| Compound | Space group | Case | Functional | Remark | Result |
|---|---|---|---|---|---|
| diamond cubic elemental silicon | - | Oᵢ–Se(Si) pair, minimum-energy configuration at every charge state | HSE06 hybrid DFT | - | minimum principal component of the elastic dipole tensor for q = 0 (positive = expansive) 5.4 eV; intermediate principal elastic dipole component, charge 0 (sign convention: positive = expansive) 6.5 eV; highest principal component of the elastic dipole tensor, P_max (charge state 0, positive for expansion of the host) 15.5 eV |
| ordered Hf₀.₅Zr₀.₅O₂ | Pc, monoclinic | Ta(Hf)–Sc(Hf) pair, alloy with ordered site occupancies, energetically preferred defect structure taken separately for each charge | r2SCAN meta-GGA | not checked against measurements | minimum principal component of the elastic dipole tensor for q = 0 (positive = expansive) -5.6 eV; intermediate principal elastic dipole component, charge 0 (sign convention: positive = expansive) -3.9 eV; highest principal component of the elastic dipole tensor, P_max (charge state 0, positive for expansion of the host) -2.5 eV |
| cubic yttrium(III) oxide | Ia3̄, cubic | Heᵢ, in the lowest-lying minimum on its diffusion path | r2SCAN meta-GGA | not checked against measurements | minimum principal component of the elastic dipole tensor for q = 0 (positive = expansive) 1.6 eV; intermediate principal elastic dipole component, charge 0 (sign convention: positive = expansive) 1.9 eV; highest principal component of the elastic dipole tensor, P_max (charge state 0, positive for expansion of the host) 1.9 eV |
| cubic gallium(III) arsenide | - | Pt(Ga), minimum-energy configuration at every charge state | HSE06 hybrid DFT | the spin is unsure | lowest principal value of the force dipole tensor at defect charge q = +1, Fermi level at the top of the valence band (positive when it dilates the crystal) -3.7 eV; elastic dipole P_mid (intermediate eigenvalue, positive for outward expansion of the crystal), charge +1, EF = VBM -3.7 eV; largest elastic dipole eigenvalue at charge +1, Fermi energy at the valence-band maximum (positive if the lattice expands) 6.2 eV |
| 4H-SiC | P63mc | B on Si's site next to Be on Si's site, in its lowest form at each charge | r2SCAN meta-GGA | not checked against measurements | lowest principal value of the force dipole tensor at defect charge q = -1, Fermi level at the top of the valence band (positive when it dilates the crystal) -12.5 eV; elastic dipole P_mid (intermediate eigenvalue, positive for outward expansion of the crystal), charge -1, EF = VBM -8.9 eV; largest elastic dipole eigenvalue at charge -1, Fermi energy at the valence-band maximum (positive if the lattice expands) -3.7 eV |
| wurtzite aluminium nitride | - | Zn(Al)–Be(Al) pair, minimum-energy configuration at every charge state | r2SCAN meta-GGA | the pair may not be bound; not checked against measurements | lowest principal value of the force dipole tensor at defect charge q = -2, Fermi level at the top of the valence band (positive when it dilates the crystal) -10.9 eV; elastic dipole P_mid (intermediate eigenvalue, positive for outward expansion of the crystal), charge -2, EF = VBM 7.2 eV; largest elastic dipole eigenvalue at charge -2, Fermi energy at the valence-band maximum (positive if the lattice expands) 7.5 eV |
| B4 zinc(II) oxide | - | Znᵢ–N(O) pair, minimum-energy configuration at every charge state | HSE06 hybrid DFT | not checked against measurements | lowest principal value of the force dipole tensor at defect charge q = +1, Fermi level at the top of the valence band (positive when it dilates the crystal) 10.0 eV; elastic dipole P_mid (intermediate eigenvalue, positive for outward expansion of the crystal), charge +1, EF = VBM 13.0 eV; largest elastic dipole eigenvalue at charge +1, Fermi energy at the valence-band maximum (positive if the lattice expands) 14.0 eV |
| monoclinic ZrO2 | P21/c | F on O's site next to Ga on Zr's site, in its lowest form at each charge | HSE06 hybrid DFT | not checked against measurements | lowest principal value of the force dipole tensor at defect charge q = -2, Fermi level at the top of the valence band (positive when it dilates the crystal) 10.3 eV; elastic dipole P_mid (intermediate eigenvalue, positive for outward expansion of the crystal), charge -2, EF = VBM 13.1 eV; largest elastic dipole eigenvalue at charge -2, Fermi energy at the valence-band maximum (positive if the lattice expands) 22.6 eV |
| wurtzite beryllia | P6₃mc, hexagonal | Hᵢ–Li(Be) pair, minimum-energy configuration at every charge state | DD-r²SCAN | not checked against measurements | minimum principal component of the elastic dipole tensor for q = 0 (positive = expansive) 7.8 eV; intermediate principal elastic dipole component, charge 0 (sign convention: positive = expansive) 11.1 eV; highest principal component of the elastic dipole tensor, P_max (charge state 0, positive for expansion of the host) 11.3 eV |
| sapphire (aluminium oxide) | - | Zr(Al)–F(O) pair, minimum-energy configuration at every charge state | DD-r²SCAN | the spin is unsure; not checked against measurements | minimum principal component of the elastic dipole tensor for q = 0 (positive = expansive) 16.9 eV; intermediate principal elastic dipole component, charge 0 (sign convention: positive = expansive) 23.7 eV; highest principal component of the elastic dipole tensor, P_max (charge state 0, positive for expansion of the host) 42.1 eV |
| hafnon (hafnium orthosilicate) | - | Cᵢ, in the lowest-lying minimum on its diffusion path | r2SCAN meta-GGA | a rival form or path lies close; not checked against measurements | lowest principal value of the force dipole tensor at defect charge q = +4, Fermi level at the top of the valence band (positive when it dilates the crystal) 8.6 eV; elastic dipole P_mid (intermediate eigenvalue, positive for outward expansion of the crystal), charge +4, EF = VBM 12.9 eV; largest elastic dipole eigenvalue at charge +4, Fermi energy at the valence-band maximum (positive if the lattice expands) 22.2 eV |
| monoclinic hafnium dioxide | P2₁/c, monoclinic | Ta(Hf)–Ba(Hf) pair, minimum-energy configuration at every charge state | r2SCAN meta-GGA | the supercell may bias an open shell's anisotropy; not checked against measurements | lowest principal value of the force dipole tensor at defect charge q = -2, Fermi level at the top of the valence band (positive when it dilates the crystal) 14.6 eV; elastic dipole P_mid (intermediate eigenvalue, positive for outward expansion of the crystal), charge -2, EF = VBM 23.5 eV; largest elastic dipole eigenvalue at charge -2, Fermi energy at the valence-band maximum (positive if the lattice expands) 34.6 eV |
| β-gallia | C2/m, monoclinic | Liᵢ–Zn(Ga) pair, minimum-energy configuration at every charge state | HSE06 hybrid DFT | the supercell may bias an open shell's anisotropy; not checked against measurements | lowest principal value of the force dipole tensor at defect charge q = +1, Fermi level at the top of the valence band (positive when it dilates the crystal) 1.2 eV; elastic dipole P_mid (intermediate eigenvalue, positive for outward expansion of the crystal), charge +1, EF = VBM 8.8 eV; largest elastic dipole eigenvalue at charge +1, Fermi energy at the valence-band maximum (positive if the lattice expands) 16.8 eV |
| wurtzite gallium(III) nitride | - | Liᵢ–Fe(Ga) pair, minimum-energy configuration at every charge state | r2SCAN meta-GGA | not checked against measurements | lowest principal value of the force dipole tensor at defect charge q = +1, Fermi level at the top of the valence band (positive when it dilates the crystal) 5.0 eV; elastic dipole P_mid (intermediate eigenvalue, positive for outward expansion of the crystal), charge +1, EF = VBM 8.8 eV; largest elastic dipole eigenvalue at charge +1, Fermi energy at the valence-band maximum (positive if the lattice expands) 9.0 eV |